Simulation summary

vdW-DF-C09 predicts that Na2MnF6 [P-31m] has a magnetization M of 0.3 μB per atom.